Simulation summary

- HfSn2S6 (P-31m), on the lattice of HfTi2S6: r²SCAN+D3(BJ) mean nearest-neighbour distance 2.517 Å, ⟨d<sub>NN</sub>⟩ (Sn site, 6-fold coordination) 2.519 Å
- hexagonal CaScS<sub>2</sub> (P6<sub>3</sub>/mmc), lattice parameters set to CaYS<sub>2</sub> values: DFT-r2SCAN mean nearest-neighbour distance 2.759 Å, ⟨d<sub>NN</sub>⟩ (Sc site, 6-fold coordination) 2.708 Å
- tetragonal PbGe<sub>3</sub> (I-42d), lattice parameters set to SnGe<sub>3</sub> values: DFT-r2SCAN mean nearest-neighbour distance 2.500 Å, ⟨d<sub>NN</sub>⟩ (Pb site, 4-fold coordination) 2.682 Å
- Al2B2N2SbAs (Cm), on the lattice of Ga2B2N2SbAs: DFT-r2SCAN mean nearest-neighbour distance 1.839 Å, ⟨d<sub>NN</sub>⟩ (Al site, 3-fold coordination) 1.999 Å
- orthorhombic Ti<sub>2</sub>Zn<sub>3</sub>Ga (Pmm2), lattice parameters set to Zr<sub>2</sub>Zn<sub>3</sub>Ga values: DFT-r2SCAN mean nearest-neighbour distance 2.610 Å, ⟨d<sub>NN</sub>⟩ (Ti site, 14-fold coordination) 2.991 Å
- tetragonal Ca<sub>4</sub>AsBiO (I4mm), lattice parameters set to Ca<sub>4</sub>AsSbO values: DFT-r2SCAN mean nearest-neighbour distance 2.611 Å, ⟨d<sub>NN</sub>⟩ (Bi site, 9-fold coordination) 3.295 Å
- tetragonal Sr<sub>2</sub>SeH<sub>2</sub> (I4/mmm), strained +6.75% in shear between [110] and [001]: DFT-r2SCAN mean nearest-neighbour distance 2.583 Å, smallest first-neighbour distance of selenium 3.168 Å, maximum first-shell Se–neighbour separation r<sub>max</sub> 3.482 Å
- rhombohedral CaNi<sub>2</sub>Cd (R-3m), lattice parameters set to BaNi<sub>2</sub>Cd values: DFT-r2SCAN mean nearest-neighbour distance 2.648 Å, ⟨d<sub>NN</sub>⟩ (Ca site, 2-fold coordination) 2.886 Å
- tetragonal RhNi<sub>2</sub>Ag<sub>3</sub> (P4/mmm), lattice parameters set to RhNi<sub>2</sub>Zn<sub>3</sub> values: DFT-r2SCAN mean nearest-neighbour distance 2.489 Å, ⟨d<sub>NN</sub>⟩ (Ag site, 14-fold coordination) 2.676 Å
- tetragonal Ru<sub>2</sub>Al<sub>3</sub> (I4/mmm), strained +3.38% in shear between [100] and [001]: DFT-r2SCAN mean nearest-neighbour distance 2.519 Å, smallest first-neighbour distance of aluminum 2.497 Å, maximum first-shell Al–neighbour separation r<sub>max</sub> 3.079 Å
- orthorhombic ScSbO<sub>4</sub> (Cmmm), lattice parameters set to ScBiO<sub>4</sub> values: DFT-r2SCAN mean nearest-neighbour distance 2.047 Å, ⟨d<sub>NN</sub>⟩ (Sb site, 6-fold coordination) 2.054 Å
- orthorhombic Co<sub>3</sub>Al<sub>2</sub>Ge<sub>2</sub> (Immm), lattice parameters set to Co<sub>3</sub>Ga<sub>2</sub>Ge<sub>2</sub> values: DFT-r2SCAN mean nearest-neighbour distance 2.387 Å, ⟨d<sub>NN</sub>⟩ (Al site, 12-fold coordination) 2.646 Å
- orthorhombic Cu<sub>2</sub>HgGeS<sub>2</sub>Se<sub>2</sub> (Fmm2), lattice parameters set to Cu<sub>2</sub>HgSnS<sub>2</sub>Se<sub>2</sub> values: DFT-r2SCAN mean nearest-neighbour distance 2.392 Å, ⟨d<sub>NN</sub>⟩ (Ge site, 4-fold coordination) 2.370 Å
- monoclinic Pb<sub>2</sub>SnZnSe<sub>4</sub> (Pm), lattice parameters set to Pb<sub>2</sub>SnZnS<sub>4</sub> values: DFT-r2SCAN mean nearest-neighbour distance 2.601 Å, mean first-shell distance ⟨R⟩ for the Se site 2.653 Å
- VGeSi (I4mm), on the lattice of WGeSi: DFT-PBEsol mean nearest-neighbour distance 2.608 Å, ⟨d<sub>NN</sub>⟩ (V site, 10-fold coordination) 2.656 Å
- tetragonal TiPt<sub>3</sub> (I4/mmm), lattice parameters set to TiAl<sub>3</sub> values: DFT-r2SCAN mean nearest-neighbour distance 2.703 Å, ⟨d<sub>NN</sub>⟩ (Pt site, 12-fold coordination) 2.815 Å
- monoclinic Al<sub>8</sub>P<sub>5</sub>Sb<sub>3</sub> (Pm), (010) biaxial strain, ε<sub>∥</sub> = +2.25%, ε<sub>⊥</sub> = 0: DFT-HSE06 mean nearest-neighbour distance 2.463 Å, smallest first-neighbour distance of antimony 2.614 Å, maximum first-shell Sb–neighbour separation r<sub>max</sub> 2.717 Å
- MgSe (F-43m), on the lattice of MgPo: DFT-r2SCAN mean nearest-neighbour distance 2.883 Å, ⟨d<sub>NN</sub>⟩ (Se site, 4-fold coordination) 2.883 Å
- monoclinic Zn<sub>6</sub>Se<sub>5</sub>O (Pm), lattice parameters set to Zn<sub>6</sub>S<sub>5</sub>O values: DFT-r2SCAN mean nearest-neighbour distance 2.200 Å, ⟨d<sub>NN</sub>⟩ (Se site, 4-fold coordination) 2.342 Å
- rhombohedral Mg<sub>3</sub>HgS<sub>2</sub>Se<sub>2</sub> (R3m), lattice parameters set to Cd<sub>3</sub>HgS<sub>2</sub>Se<sub>2</sub> values: DFT-r2SCAN mean nearest-neighbour distance 2.579 Å, ⟨d<sub>NN</sub>⟩ (Mg site, 4-fold coordination) 2.601 Å
- orthorhombic V<sub>3</sub>Cr<sub>2</sub>W<sub>7</sub> (Immm), (100) biaxial strain, ε<sub>∥</sub> = +3.6%, ε<sub>⊥</sub> = 0: DFT-r2SCAN mean nearest-neighbour distance 2.683 Å, smallest first-neighbour distance of chromium 2.679 Å, maximum first-shell Cr–neighbour separation r<sub>max</sub> 2.736 Å
- ZrAl2Ga (P4/mmm), on the lattice of ZrZn2Ga: DFT-r2SCAN mean nearest-neighbour distance 2.819 Å, ⟨d<sub>NN</sub>⟩ (Al site, 12-fold coordination) 2.852 Å
- hexagonal Sn<sub>2</sub>PbSi (P-6m2), uniaxially strained by -3% along [0001], zero transverse strain: DFT-r2SCAN mean nearest-neighbour distance 2.660 Å, smallest first-neighbour distance of silicon 2.369 Å, maximum first-shell Si–neighbour separation r<sub>max</sub> 2.685 Å
- rhombohedral Hf<sub>3</sub>Te<sub>5</sub>Se (R3), lattice parameters set to Ti<sub>3</sub>Te<sub>5</sub>Se values: rVV10 mean nearest-neighbour distance 2.779 Å, ⟨d<sub>NN</sub>⟩ (Hf site, 6-fold coordination) 2.838 Å